Relaxed structures from a DFT study of interstitial O near the interface of amorphous HfO2 on amorphous In3GaZn2O8

They can include metastable forms and reference structures, such as a clean host or a free molecule. Learned potentials proposed many of the starting structures, and made any amorphous part.

A periodic cell (Ga10Hf40In30O161Zn20, charge +2), relaxed in r2SCAN:
261
Lattice="11 0 0 0 11 0 0 0 26.6804" pbc="T T T"
O 7.927 0.933 -0.001
In 1.745 9.234 0.238
O 4.377 5.745 0.323
O 5.072 10.985 0.518
Ga 0.839 4.065 0.734
O 3.497 8.258 0.726
O 10.508 5.377 0.921
In 9.639 1.817 0.957
Zn 5.026 1.838 1.073
O 0.432 7.761 1.107
O 7.016 5.344 1.442
Zn 6.946 7.448 1.506
O 7.43 9.619 1.483
O 8.894 7.337 1.6
In 9.659 9.376 1.798
O 0.567 2.603 1.917
O 0.723 10.2 1.864
In 1.871 0.943 1.958
O 1.966 5.026 1.961
In 4.85 9.494 1.97
In 3.666 6.502 2.084
Zn 7.212 0.417 2.192
Zn 5.875 4.084 2.287
O 3.547 2.152 2.409
In 8.879 5.262 2.368
Ga 0.763 6.427 2.371
O 9.22 0.376 2.487
O 6.41 2.253 2.496
O 9.114 3.196 2.788
O 5.388 7.601 2.807
O 3.134 10.418 2.938
Zn 2.991 3.785 3.29
O 2.133 7.316 3.284
O 4.597 4.967 3.416
O 5.78 10.733 3.516
O 10.578 5.834 3.655
In 1.579 9.237 3.704
Zn 4.229 0.876 3.825
O 10.401 9.079 3.885
Zn 7.701 2.413 3.961
In 10.968 3.37 3.986
O 0.643 1.275 4.266
O 7.935 5.728 4.307
O 7.73 8.495 4.325
In 9.924 0.079 4.534
In 5.635 6.448 4.654
In 9.457 7.321 4.681
O 1.843 3.898 4.814
O 8.007 0.727 4.975
In 6.573 10.04 5.331
O 3.481 1.382 5.479
O 6.92 7.938 5.483
O 7.06 3.104 5.701
O 9.793 3.7 5.67
O 3.781 6.875 5.71
O 1.854 9.28 5.771
Ga 8.097 4.667 5.855
In 1.51 1.232 6.212
In 2.571 5.23 6.235
O 4.693 9.754 6.345
O 6.22 5.404 6.384
O 10.654 0.06 6.54
Ga 3.349 8.461 6.542
O 9.915 7.956 6.575
Ga 4.212 0.452 6.904
Zn 5.492 3.573 6.873
In 7.649 1.444 6.997
Zn 0.34 9.203 6.993
O 7.425 10.383 7.211
O 5.55 1.607 7.404
O 3.809 4.191 7.511
O 8.762 5.346 7.466
O 0.998 5.548 7.501
In 10.548 4.001 7.699
O 2.693 0.357 7.908
O 0.843 2.299 7.929
Ga 9.119 7.085 7.944
O 9.085 2.345 8.123
Zn 6.378 6.053 8.18
O 2.841 8.097 8.288
In 10.338 0.596 8.584
O 6.319 4.078 8.811
O 7.51 7.568 8.755
O 0.504 9.772 8.882
Zn 1.448 6.744 8.998
In 7.011 9.687 9.096
Zn 2.131 1.948 9.347
O 10.393 7.035 9.285
Zn 5.409 1.322 9.43
In 2.647 9.817 9.508
In 4.308 4.468 9.578
O 4.953 10.395 9.591
O 7.276 1.206 9.694
O 9.048 10.045 9.729
In 8 3.378 9.775
O 10.033 4.263 9.813
O 5.269 6.427 9.828
O 3.979 2.449 9.893
O 2.632 5.647 10.234
Ga 10.503 8.815 10.263
O 10.445 1.202 10.554
O 2.303 0.468 10.731
O 1.305 7.987 10.713
Ga 9.795 5.929 10.794
In 6.998 7.079 11.018
In 3.752 7.199 11.101
O 1.643 2.956 11.204
O 8 5.275 11.184
O 6.637 9.116 11.169
In 8.519 0.569 11.251
O 9.162 7.685 11.337
In 10.591 3.054 11.6
O 3.52 9.162 11.579
Ga 5.131 10.135 11.573
O 8.483 2.697 11.771
Zn 0.793 0.415 11.889
In 3.567 1.937 11.938
O 4.052 4.086 12.089
In 2.023 4.793 12.12
O 10.834 9.709 12.089
O 5.427 0.9 12.23
O 10.864 5.247 12.186
O 5.383 6.777 12.541
In 1.34 8.334 12.795
Zn 8.04 4.22 12.913
In 9.142 8.802 13.117
O 8.098 10.715 13.063
O 10.777 1.509 13.167
O 2.586 6.59 13.19
Ga 4.98 5.115 13.267
O 2.551 0.961 13.522
O 5.196 9.862 13.663
O 6.386 4.096 13.802
O 10.702 7.499 13.884
O 1.206 3.904 13.96
Zn 5.866 8.055 13.99
O 7.718 7.697 14.056
Hf 6.346 0.43 14.231
Zn 3.37 10.357 14.334
O 9.202 4.569 14.416
Hf 10.97 5.583 14.393
Zn 9.737 0.693 14.655
Hf 1.179 2.003 14.704
O 2.229 8.769 14.679
O 4.312 5.301 15.006
O 5.18 1.932 15.088
O 8.057 0.422 15.42
Hf 3.133 6.994 15.355
O 0.462 10.953 15.378
O 10.383 2.407 15.641
Zn 8.283 6.729 15.566
O 4.893 7.982 15.671
Hf 5.801 3.901 15.777
O 1.48 5.914 15.835
O 2.444 2.374 16.221
O 5.829 10.76 16.17
O 9.982 5.952 16.268
O 3.095 10.731 16.274
O 7.462 2.801 16.388
Hf 9.223 3.873 16.445
O 6.969 5.437 16.381
Hf 1.351 9.737 16.673
Hf 4.333 1.198 16.853
O 7.638 7.948 17.045
Hf 5.808 8.942 17.201
Hf 7.787 0.923 17.34
O 4.628 3.408 17.347
O 2.5 7.835 17.284
O 10.8 8.297 17.369
O 0.142 4.095 17.567
Hf 0.655 6.431 17.665
O 9.484 10.695 17.671
Hf 2.035 3.321 17.914
O 9.253 2.099 18.229
O 8.63 4.658 18.235
O 5.939 1.272 18.315
Hf 7.063 6.047 18.343
Hf 9.043 8.815 18.337
O 5.309 7.382 18.424
O 4.488 9.902 18.519
O 7.225 10.031 18.518
O 1.295 10.672 18.47
O 3.361 1.868 18.674
O 2.185 5.188 18.713
O 0.899 2.141 19.123
Hf 10.495 0.563 19.237
O 5.998 4.8 19.328
Hf 5.234 2.987 19.444
Hf 10.081 3.676 19.438
Hf 3.597 8.147 19.366
O 10.685 5.862 19.494
O 8.35 7.189 19.485
O 1.485 7.713 19.731
O 10.018 9.483 19.997
Hf 5.908 10.693 20.043
Hf 2.51 0.663 20.095
O 6.835 2.435 20.499
Hf 1.538 5.777 20.647
O 4.529 1.038 20.727
O 9.833 1.942 20.703
O 8.735 4.488 20.736
O 3.627 6.576 20.654
O 2.724 9.696 20.73
O 5.093 9.032 20.905
O 0.645 0.178 21.006
O 0.506 3.987 21.036
O 4.289 3.687 21.134
Hf 9.303 6.342 21.136
Hf 0.707 9.066 21.196
O 7.344 10.66 21.388
O 2.31 1.916 21.72
O 0.11 6.97 21.877
Hf 7.507 3.47 21.994
Hf 0.328 2.136 22.085
O 8.042 7.61 22.089
Hf 4.409 5.487 22.214
O 6.426 5.191 22.371
O 2.274 5.624 22.541
Hf 3.915 9.12 22.587
Hf 4.162 2.144 22.652
Hf 8.216 9.523 22.666
O 1.973 8.547 22.818
O 10.23 9.398 22.796
O 4.204 0.02 23.112
O 8.871 5.356 23.081
O 6.208 2.346 23.261
O 8.911 2.598 23.285
O 4.819 7.357 23.269
O 4.061 4.046 23.627
O 0.621 0.661 23.724
O 0.45 3.242 23.813
Hf 7.274 6.573 23.787
Hf 1.371 6.852 23.833
O 7.278 8.634 24.266
O 8.622 10.905 24.27
Hf 9.738 4.191 24.544
O 3.244 1.835 24.564
Hf 7.538 1.694 24.685
Hf 10.523 10.24 24.691
O 6.146 0.18 24.932
O 10.948 5.892 24.909
O 3.755 9.182 24.856
O 5.776 5.781 24.987
O 2.827 6.293 25.061
O 0.595 8.49 25.231
Hf 4.138 0.104 25.251
Hf 1.191 1.886 25.265
O 8.061 3.487 25.512
O 8.415 6.238 25.495
Hf 3.879 4.308 25.599
Hf 4.519 7.372 25.585
Hf 7.298 9.862 26.061
O 10.851 0.565 26.199
O 10.612 3.111 26.197
O 9.304 9.132 26.224
O 2.185 3.498 26.281
Zn 6.828 4.741 26.297
Hf 10.044 7.096 26.349
O 5.313 3.19 26.437
O 2.398 0.303 26.495
O 6.07 8.269 26.579

A periodic cell (Ga10Hf40In30O161Zn20, charge +2), relaxed in r2SCAN:
261
Lattice="11 0 0 0 11 0 0 0 26.6804" pbc="T T T"
In 1.75 9.239 0.227
O 4.375 5.764 0.343
O 4.975 0.056 0.491
Ga 0.853 4.063 0.747
O 3.503 8.281 0.729
In 9.614 1.783 0.921
O 10.554 5.393 0.909
Zn 5.171 1.877 1.102
O 0.394 7.81 1.135
O 7.006 5.252 1.439
O 8.882 7.206 1.479
Zn 6.892 7.264 1.462
O 7.027 10 1.512
In 9.814 9.338 1.793
In 1.952 0.969 1.919
O 0.611 2.589 1.915
O 0.786 10.221 1.907
O 1.951 5.057 1.986
In 4.823 9.556 1.982
In 3.652 6.52 2.114
In 8.91 5.222 2.337
O 7.697 9.075 2.343
O 9.24 0.342 2.44
O 3.614 2.184 2.425
Ga 0.732 6.454 2.409
Zn 5.899 4.139 2.514
O 6.441 2.319 2.61
Zn 7.28 0.535 2.741
O 9.185 3.173 2.751
O 5.369 7.622 2.774
O 3.145 10.457 2.972
Zn 3.016 3.81 3.286
O 2.111 7.354 3.293
O 4.578 5.047 3.506
O 10.485 5.948 3.663
In 1.583 9.269 3.741
O 5.729 10.712 3.676
Zn 4.221 0.92 3.882
O 10.323 9.067 3.916
Zn 7.837 2.613 4.05
In 0.021 3.341 3.992
O 7.859 5.594 4.23
O 0.68 1.266 4.294
In 9.953 0.102 4.516
In 5.734 6.58 4.684
In 9.237 7.376 4.694
O 1.854 3.964 4.789
O 8.002 0.714 4.882
O 7.27 8.021 5.064
In 6.61 9.891 5.392
O 3.479 1.371 5.544
O 9.755 3.648 5.617
O 7.047 3.117 5.742
O 3.819 6.932 5.698
O 1.865 9.352 5.799
Ga 8.07 4.693 5.886
In 2.608 5.269 6.22
In 1.521 1.127 6.257
O 6.279 5.498 6.396
O 4.741 9.714 6.426
O 10.624 0.037 6.537
O 9.918 7.932 6.567
Ga 3.347 8.479 6.571
Ga 4.249 0.433 6.944
Zn 5.492 3.597 6.909
In 7.638 1.431 6.96
Zn 0.314 9.179 6.997
O 7.492 10.374 7.215
O 5.572 1.593 7.435
O 3.824 4.25 7.522
O 8.822 5.333 7.456
O 1.015 5.519 7.484
In 10.566 3.974 7.669
O 2.723 0.317 7.942
O 0.841 2.258 7.933
Ga 9.136 7.076 7.954
O 9.077 2.334 8.096
Zn 6.341 6.092 8.2
O 2.822 8.083 8.294
In 10.312 0.585 8.588
O 6.323 4.098 8.82
O 7.527 7.575 8.759
O 0.496 9.77 8.876
Zn 1.452 6.716 8.989
In 7.03 9.698 9.114
O 10.413 7.03 9.29
Zn 2.131 1.931 9.356
Zn 5.426 1.327 9.454
In 2.63 9.792 9.539
In 4.306 4.472 9.592
O 4.984 10.392 9.601
O 7.294 1.204 9.713
O 9.056 10.047 9.748
In 8.008 3.374 9.761
O 10.038 4.254 9.799
O 5.265 6.443 9.844
O 3.98 2.447 9.892
O 2.63 5.65 10.248
Ga 10.511 8.812 10.27
O 10.452 1.205 10.553
O 2.306 0.461 10.742
O 1.323 8.015 10.72
Ga 9.8 5.922 10.787
In 7.004 7.081 11.028
In 3.745 7.199 11.124
O 1.65 2.953 11.21
O 8.005 5.277 11.178
O 6.661 9.117 11.194
In 8.534 0.577 11.273
O 9.175 7.681 11.337
In 10.596 3.059 11.591
O 3.539 9.168 11.588
Ga 5.149 10.136 11.578
O 8.49 2.705 11.769
Zn 0.795 0.422 11.897
In 3.569 1.934 11.941
O 4.058 4.087 12.088
In 2.026 4.79 12.129
O 10.827 9.718 12.097
O 5.431 0.905 12.236
O 10.867 5.247 12.183
O 5.386 6.778 12.549
In 1.333 8.343 12.802
Zn 8.04 4.223 12.909
In 9.137 8.803 13.114
O 8.105 10.725 13.082
O 10.772 1.514 13.166
O 2.585 6.597 13.191
Ga 4.986 5.115 13.268
O 2.546 0.961 13.524
O 5.2 9.866 13.671
O 6.391 4.098 13.806
O 10.7 7.503 13.886
O 1.205 3.908 13.965
Zn 5.867 8.059 13.996
O 7.717 7.694 14.054
Hf 6.343 0.438 14.237
Zn 3.372 10.359 14.333
O 9.2 4.576 14.414
Hf 10.968 5.588 14.391
Zn 9.73 0.691 14.654
Hf 1.171 2.006 14.704
O 2.227 8.773 14.683
O 4.307 5.303 15.002
O 5.173 1.94 15.09
O 8.05 0.432 15.43
Hf 3.134 6.997 15.355
O 0.454 10.953 15.377
O 10.38 2.408 15.64
Zn 8.28 6.734 15.569
O 4.89 7.986 15.675
Hf 5.795 3.908 15.779
O 1.48 5.92 15.835
O 2.439 2.377 16.219
O 5.819 10.767 16.172
O 9.982 5.96 16.263
O 3.089 10.734 16.273
O 7.456 2.812 16.389
Hf 9.223 3.876 16.437
O 6.953 5.452 16.381
Hf 1.347 9.742 16.671
Hf 4.323 1.204 16.85
O 7.635 7.959 17.045
Hf 5.805 8.951 17.204
Hf 7.782 0.936 17.343
O 4.615 3.422 17.347
O 2.498 7.84 17.288
O 10.796 8.304 17.37
O 0.142 4.105 17.562
Hf 0.651 6.438 17.66
O 9.479 10.703 17.673
Hf 2.033 3.331 17.909
O 9.252 2.108 18.221
O 8.627 4.668 18.222
O 5.927 1.284 18.309
Hf 7.06 6.05 18.344
Hf 9.038 8.822 18.335
O 5.303 7.396 18.429
O 4.481 9.915 18.522
O 7.219 10.043 18.517
O 1.289 10.679 18.471
O 3.352 1.876 18.671
O 2.184 5.195 18.716
O 0.893 2.153 19.12
Hf 10.491 0.573 19.231
O 5.988 4.813 19.335
Hf 5.221 3.001 19.437
Hf 10.075 3.688 19.425
Hf 3.591 8.16 19.361
O 10.686 5.871 19.491
O 8.348 7.196 19.481
O 1.481 7.723 19.732
O 10.009 9.486 20.004
Hf 5.903 10.717 20.039
Hf 2.503 0.673 20.093
O 6.829 2.439 20.475
Hf 1.535 5.785 20.644
O 4.52 1.059 20.723
O 9.821 1.953 20.692
O 8.723 4.505 20.713
O 3.621 6.599 20.663
O 2.721 9.704 20.733
O 5.098 9.057 20.913
O 0.636 0.188 21.005
O 0.489 4.001 21.039
O 4.276 3.706 21.132
Hf 9.307 6.348 21.126
Hf 0.706 9.074 21.194
O 7.356 10.686 21.369
O 2.293 1.934 21.71
O 0.113 6.981 21.876
Hf 7.501 3.478 21.965
Hf 0.31 2.147 22.074
O 8.034 7.612 22.074
Hf 4.406 5.502 22.212
O 6.42 5.196 22.373
O 2.27 5.631 22.544
Hf 4.143 2.164 22.643
Hf 3.919 9.134 22.589
Hf 8.222 9.525 22.625
O 1.972 8.565 22.833
O 10.231 9.399 22.793
O 4.176 0.038 23.098
O 8.873 5.363 23.058
O 6.189 2.367 23.223
O 8.912 2.601 23.253
O 4.835 7.367 23.275
O 4.058 4.071 23.635
O 0.592 0.668 23.724
O 0.441 3.248 23.808
Hf 7.264 6.578 23.771
Hf 1.375 6.862 23.827
O 7.272 8.656 24.244
O 8.607 10.891 24.241
O 3.203 1.853 24.543
Hf 9.735 4.211 24.525
Hf 7.534 1.72 24.638
Hf 10.506 10.256 24.685
O 6.125 0.196 24.877
O 10.966 5.885 24.904
O 3.777 9.201 24.867
O 5.787 5.806 25.015
O 2.843 6.342 25.066
Hf 4.113 0.142 25.245
O 0.546 8.498 25.248
Hf 1.17 1.903 25.259
O 8.431 6.257 25.444
O 8.049 3.516 25.461
Hf 3.874 4.33 25.604
Hf 4.539 7.398 25.608
Hf 7.283 9.924 25.976
O 10.837 0.562 26.2
O 10.599 3.12 26.203
O 2.184 3.508 26.281
Zn 6.762 4.659 26.301
Hf 10.027 7.086 26.332
O 9.245 9.179 26.315
O 5.303 3.16 26.365
O 2.357 0.305 26.467
O 7.934 0.959 26.563
O 6.141 8.298 26.615

A periodic cell (Ga10Hf40In30O161Zn20, charge +2), relaxed in r2SCAN:
261
Lattice="11 0 0 0 11 0 0 0 26.6804" pbc="T T T"
In 1.703 9.235 0.246
O 4.365 5.722 0.316
O 5.013 0.092 0.53
Ga 0.843 4.109 0.729
O 3.458 8.249 0.69
O 10.488 5.402 0.908
In 9.698 1.858 0.968
Zn 5.001 1.979 1.069
O 0.377 7.799 1.132
O 7.043 5.332 1.371
Zn 6.909 7.359 1.396
O 7.343 9.727 1.448
O 8.835 7.377 1.613
Zn 7.22 0.615 1.838
In 9.601 9.406 1.801
In 4.873 9.471 1.84
In 1.9 0.958 1.863
O 0.615 2.625 1.907
O 0.712 10.228 1.898
O 1.928 5.1 1.957
In 3.648 6.523 2.08
O 6.566 2.474 2.266
In 8.891 5.228 2.343
O 3.528 2.239 2.375
Zn 5.917 4.245 2.439
Ga 0.724 6.491 2.422
O 9.206 0.416 2.458
O 5.406 7.57 2.721
O 9.172 3.17 2.803
O 3.172 10.453 2.878
Zn 2.97 3.863 3.261
O 2.119 7.382 3.284
O 5.872 0.457 3.387
O 4.571 5.035 3.474
O 10.502 5.921 3.668
In 1.566 9.303 3.699
Zn 4.029 0.971 3.831
O 5.771 10.077 3.759
Zn 7.661 2.309 3.913
O 10.261 9.092 3.886
In 10.99 3.345 4.011
O 7.858 5.583 4.207
O 0.688 1.262 4.288
In 9.933 0.124 4.511
In 5.752 6.566 4.659
In 9.268 7.353 4.675
O 1.842 3.976 4.783
O 7.995 0.627 5.01
O 7.312 7.968 5.076
O 3.482 1.346 5.551
O 7.039 3.071 5.636
In 6.784 9.82 5.604
O 9.786 3.636 5.671
O 3.842 6.931 5.684
Ga 8.092 4.626 5.82
O 1.896 9.368 5.76
In 2.614 5.276 6.215
In 1.516 1.119 6.268
O 6.277 5.447 6.364
O 10.642 0.032 6.537
Ga 3.378 8.488 6.546
O 4.81 9.703 6.483
O 9.941 7.936 6.55
Ga 4.273 0.419 6.949
Zn 5.503 3.583 6.854
In 7.658 1.472 6.966
Zn 0.346 9.179 6.979
O 5.591 1.588 7.436
O 8.799 5.335 7.414
O 7.6 10.411 7.376
O 3.832 4.223 7.489
O 1.03 5.521 7.491
In 10.57 3.979 7.684
O 2.74 0.305 7.936
O 0.847 2.255 7.939
Ga 9.148 7.068 7.927
O 9.085 2.333 8.131
Zn 6.404 6.052 8.172
O 2.817 8.092 8.264
In 10.298 0.565 8.592
O 7.54 7.57 8.75
O 6.34 4.079 8.797
O 0.494 9.762 8.868
Zn 1.457 6.722 8.989
In 7.045 9.687 9.207
O 10.411 7.024 9.278
Zn 2.134 1.929 9.357
Zn 5.439 1.321 9.461
In 2.633 9.786 9.53
In 4.319 4.463 9.552
O 4.991 10.389 9.637
O 7.297 1.222 9.781
In 8.009 3.365 9.785
O 10.045 4.257 9.799
O 5.286 6.424 9.822
O 9.072 10.046 9.819
O 3.989 2.444 9.886
O 2.65 5.644 10.236
Ga 10.521 8.803 10.272
O 10.481 1.209 10.552
O 2.319 0.452 10.738
O 1.32 7.996 10.704
Ga 9.81 5.919 10.782
In 7.011 7.053 11.024
In 3.776 7.184 11.11
O 1.664 2.951 11.21
O 8.014 5.26 11.179
O 6.639 9.078 11.24
In 8.574 0.595 11.312
O 9.18 7.667 11.337
In 10.617 3.064 11.594
O 3.524 9.144 11.594
Ga 5.132 10.125 11.603
O 8.522 2.713 11.796
Zn 0.815 0.419 11.904
In 3.576 1.935 11.939
O 4.061 4.076 12.096
In 2.039 4.79 12.122
O 10.854 9.708 12.103
O 10.881 5.248 12.179
O 5.424 0.897 12.257
O 5.395 6.758 12.547
In 1.357 8.334 12.793
Zn 8.048 4.227 12.921
In 9.151 8.793 13.111
O 8.111 10.709 13.095
O 10.769 1.497 13.165
O 2.595 6.588 13.194
Ga 4.988 5.101 13.273
O 2.533 0.949 13.512
O 5.191 9.854 13.674
O 6.395 4.085 13.808
O 10.716 7.498 13.881
O 1.204 3.9 13.956
Zn 5.876 8.05 13.987
O 7.727 7.687 14.051
Hf 6.341 0.429 14.242
Zn 3.365 10.357 14.336
O 9.204 4.589 14.42
Hf 10.979 5.586 14.39
Zn 9.728 0.681 14.663
Hf 1.164 2.003 14.705
O 2.231 8.765 14.687
O 4.313 5.295 15.007
O 5.175 1.934 15.092
O 8.046 0.435 15.435
Hf 3.141 6.991 15.357
O 0.452 10.947 15.379
O 10.376 2.409 15.634
Zn 8.288 6.729 15.566
O 4.9 7.975 15.67
Hf 5.8 3.901 15.78
O 1.488 5.91 15.836
O 2.437 2.374 16.215
O 5.812 10.757 16.168
O 9.991 5.962 16.265
O 3.085 10.733 16.273
O 7.459 2.809 16.395
Hf 9.222 3.88 16.439
O 6.964 5.444 16.377
Hf 1.345 9.735 16.667
Hf 4.323 1.198 16.849
O 7.638 7.953 17.041
Hf 5.809 8.943 17.201
Hf 7.785 0.935 17.347
O 4.617 3.417 17.345
O 2.503 7.835 17.29
O 10.798 8.301 17.368
O 0.137 4.097 17.562
Hf 0.648 6.431 17.655
O 9.48 10.697 17.669
Hf 2.03 3.326 17.906
O 9.253 2.1 18.228
O 8.626 4.662 18.226
O 5.929 1.277 18.308
Hf 7.063 6.043 18.341
Hf 9.038 8.819 18.332
O 5.304 7.391 18.423
O 4.482 9.911 18.518
O 7.22 10.037 18.516
O 1.288 10.673 18.469
O 3.352 1.873 18.666
O 2.178 5.191 18.709
O 0.894 2.147 19.12
Hf 10.489 0.569 19.228
O 5.987 4.811 19.332
Hf 3.587 8.156 19.349
Hf 5.226 2.998 19.428
Hf 10.069 3.684 19.426
O 10.681 5.871 19.489
O 8.344 7.194 19.48
O 1.476 7.723 19.731
O 10.006 9.485 20.001
Hf 5.903 10.708 20.037
Hf 2.501 0.669 20.082
O 6.826 2.43 20.481
Hf 1.531 5.784 20.634
O 3.62 6.585 20.636
O 4.516 1.048 20.718
O 9.819 1.95 20.695
O 8.729 4.5 20.729
O 2.72 9.704 20.728
O 5.095 9.05 20.912
O 0.635 0.186 21
O 0.494 3.997 21.031
O 4.272 3.695 21.114
Hf 9.299 6.351 21.123
Hf 0.702 9.076 21.188
O 7.349 10.678 21.375
O 2.296 1.924 21.707
O 0.102 6.982 21.877
Hf 7.497 3.471 21.966
Hf 0.314 2.146 22.066
O 8.034 7.617 22.077
Hf 4.404 5.497 22.185
O 6.419 5.193 22.361
O 2.267 5.644 22.529
Hf 4.143 2.156 22.628
Hf 3.908 9.142 22.58
Hf 8.214 9.529 22.642
O 1.962 8.57 22.823
O 10.223 9.408 22.796
O 4.203 0.043 23.105
O 8.869 5.371 23.076
O 6.194 2.354 23.239
O 8.896 2.603 23.268
O 4.793 7.364 23.262
O 4.037 4.061 23.596
O 0.595 0.678 23.712
O 0.438 3.258 23.798
Hf 7.269 6.574 23.774
Hf 1.347 6.868 23.809
O 7.262 8.638 24.244
O 8.603 10.909 24.263
O 3.206 1.849 24.541
Hf 9.732 4.207 24.527
Hf 7.513 1.723 24.658
Hf 10.511 10.258 24.682
O 3.771 9.208 24.847
O 6.143 0.185 24.935
O 10.937 5.906 24.907
O 5.766 5.795 24.977
O 2.802 6.308 25.05
Hf 4.13 0.136 25.243
Hf 1.175 1.911 25.24
O 0.571 8.5 25.232
O 8.063 3.503 25.488
O 8.401 6.29 25.482
Hf 4.487 7.37 25.546
Hf 3.861 4.311 25.563
Hf 7.302 9.851 25.999
O 10.845 0.588 26.194
O 10.619 3.147 26.192
O 9.292 9.158 26.23
O 5.312 3.125 26.25
O 2.185 3.503 26.288
Zn 6.754 4.667 26.275
Hf 10.029 7.107 26.347
O 2.369 0.291 26.464
O 6.027 8.309 26.566
O 7.958 0.96 26.654
